{"formula": "Ta2NbN3", "sg": "Pmc21", "case": "neutral Nb vacancy, 24-atom cell, from the pure elements", "xc": "PBE", "energy of formation [eV]": 4.2}